Computed values

According to rVV10, In2Sc4N3Sb3 (space group P3m1) has a volume of 22.3 Å³ per atom. At the PBEsol level, KCaBi (space group P4/nmm) shows a volume of 39.7 Å³ per atom. According to r2SCAN, In3Al3PAs5 (space group P3m1) has a hole mass (harmonic mean over directions) of 0.215 m_e. At the r2SCAN level, InAlO3 (space group P6_3/mmc) (+0.5% uniaxial strain along [0001]) shows a computed smallest direct gap of 3.291 eV. At the MACE-MPA-0 (machine-learned potential) level, Li2ZnSnS4 (space group I-42m) (remark: without LO-TO splitting) shows a highest zone-center phonon of 378 cm⁻¹. At the vdW-DF-cx level, BiRuAl2Se6 (space group R3) (at 5 GPa) shows a density of states within about 0.2 eV of the Fermi level of 0.492 states/eV per atom. According to MACE-MPA-0 (machine-learned potential), ordered Hf0.25Zr0.75S2 (space group P4/mmm) has a bulk modulus of 103 GPa. At the PBEsol level, an isolated sheet of HfSnSe4 shows a mean distance to the nearest neighbour of 2.674 Å, a height between the outermost atoms of 3.170 Å, a lattice constant a of 3.728 Å, a lattice constant b of 6.613 Å and a mean distance from the Sn site to its 6 nearest neighbours of 2.716 Å. According to PBE, ordered In1.5Ga0.5O3 (space group R3) (+2.4% biaxial strain in the (0001) plane) has an energy relative to the unstrained cell of 13.93 meV/atom and a mean in-plane stress, positive in tension of 7.334 GPa. According to WC, ordered Hf0.5Ti1.5NbN3 (space group P3m1) (at 6 GPa) has a density of states within about 0.4 eV of the Fermi level of 0.405 states/eV per atom. At the PBE+U level, CoWO3F (space group P2_1/c) shows a volume of 11.6 Å³ per atom. According to PBE, BaSrZr2O6 (space group P4/mmm) (at 4 GPa) has a computed smallest direct gap of 3.530 eV. According to PBEsol, tetragonal barium iron arsenide (space group I4/mmm) has a lattice constant a of 3.901 Å, a lattice constant c of 12.35 Å, a density of 7.047 g/cm³, a mean distance to the nearest neighbour of 2.499 Å, a shortest distance from Ba to its first shell of neighbours of 3.345 Å and a longest distance from Ba to its first shell of neighbours of 4.284 Å. In the lab, it shows a = 3.96, c = 12.99 Å (tetragonal, 298 K). At the LAK level, ZrHfCN (space group Cm) (+2% biaxial strain in the (010) plane) shows a computed band gap of 0.00 eV. At the GW (G₀W₀@PBEsol) level, InVP2I2 (space group Pm) shows a computed smallest direct gap of 0.814 eV. At the RPBE level, zirconium(IV) carbide (space group P6_3mc) (started as P63mc (form 1)) shows a computed band gap of 0.62 eV. At the PBEsol level, hexagonal zinc monosulfide (+1.6% uniaxial strain along [11-20]) shows a lattice constant a of 3.780 Å, a lattice constant c of 6.192 Å, a density of 4.176 g/cm³, a mean distance to the nearest neighbour of 2.322 Å, a shortest distance from S to its first shell of neighbours of 2.322 Å and a longest distance from S to its first shell of neighbours of 2.329 Å. Experiment gives unstrained ZnS (wurtzite 2H, P63mc) a density of 4.09 g/cm³ (X-ray density). Experiment gives unstrained ZnS (wurtzite, P63mc) a = 3.81, c = 6.23 Å. At the PBEsol level, ordered Ga0.5Al0.5As (space group P3m1) (-1% biaxial strain in the (0001) plane) shows a computed band gap of 0.80 eV. At the LDA level, SrCd2As2 (space group P-3m1) (on the lattice of SrCd2Sb2) (remark: without LO-TO splitting) shows a highest zone-center phonon of 144 cm⁻¹. At the PET-MAD-S 1.6 (machine-learned potential) level, Y4AsPSe3 (space group P-6m2) shows a formation energy of -1.66 eV per atom. According to r2SCAN, VHfZrNbO8 (space group I-4) (at 4.5 GPa) has a lattice constant a of 4.967 Å, a lattice constant c of 10.27 Å, a density of 7.101 g/cm³, a mean distance to the nearest neighbour of 1.949 Å, a shortest distance from O to its first shell of neighbours of 1.888 Å and a longest distance from O to its first shell of neighbours of 2.253 Å. At the SevenNet-0 (machine-learned potential) level, SnCdSi2O6 (space group C2/c) shows a shear modulus (Hill average) of 36.95 GPa, a Young's modulus (Hill average) of 96.44 GPa, a Poisson's ratio (Hill average) of 0.305, a longitudinal speed of sound in a polycrystal of 5.247 km/s, a transverse speed of sound in a polycrystal of 2.778 km/s and an elastic Debye temperature of 390.2 K. According to PBE+D3(BJ), ordered InTe0.25Se0.25S0.5 (space group P3m1) has a shear modulus (Hill average) of 15.27 GPa, a Young's modulus (Hill average) of 38.60 GPa, an elastic constant C11 of 63.11 GPa, an elastic constant C12 of 21.08 GPa and an elastic constant C13 of 13.89 GPa. According to WC, CdZn3S2Se2 (space group P3m1) (-1.2% biaxial strain in the (0001) plane) has a hole mass (harmonic mean over directions) of 0.314 m_e, an energy relative to the unstrained cell of 2.576 meV/atom and a mean in-plane stress, positive in tension of -1.481 GPa. According to LDA, Ba2TiSnO6 (space group I4/mmm) (on the lattice of Sr2TiSnO6) has a lowest optical phonon at the zone centre (negative if imaginary) of 127.5 cm⁻¹, a mean electronic relative permittivity of 5.169, a long-wavelength refractive index (mean over directions) of 2.273 and a birefringence (extraordinary less ordinary index) of -0.002. According to LDA, HfSnO4 (space group P-3m1) (+2% biaxial strain in the (0001) plane) has an energy relative to the unstrained cell of 13.41 meV/atom and a mean in-plane stress, positive in tension of 8.146 GPa. According to r2SCAN+D3(BJ), AgAlSSe (space group R3m) (-3% biaxial strain in the (0001) plane) (remark: without LO-TO splitting) has a highest zone-center phonon of 571 cm⁻¹. At the SCAN level, LuYSc2O6 (space group R32) (remark: doubtful: it includes the strain energy of another functional's geometry) shows a formation energy of -3.80 eV per atom. According to HSE06@PBE, HfSi7C8 (space group Pm) has a computed smallest direct gap of 2.794 eV. At the PET-OMat-S (machine-learned potential) level, RuCu3 (space group Pmmm) shows a formation energy of 0.21 eV per atom. At the PBE+U level, Cs2AgCrF6 (space group P-3m1) shows a largest spin moment on one atom of 2.910 μB. According to MS2, AgNiCu2 (space group P4mm) (on the lattice of CoNiCu2) has a computed band gap of 0.00 eV.